First-principles data

With PBEsol ΔSCF on HSE06 geometries, we obtain for an added N atom (bonded to 3 Al at 1.85 to 1.91 Å and 1 Zn at 2.04 Å; 2.4 Å into the amorphous Al2O3 from the interface) at an O vacancy with 2 N in place of 2 O beside it (charge 0; 1.3 Å into the amorphous Al2O3 from the interface) in a stack of a-Al$_2$O$_3$/a-InGaZn$_4$O$_7$ stack (remark: atoms' shifts narrowly missed their lab check; one small model of the interface; includes a wider rearrangement of the stack; atoms move off their sites) a core-level N 1s binding energy (on a scale that puts the mean O 1s line of the amorphous Al2O3 at 531 eV, calibrated to one measured line of each element) of 395.73 eV.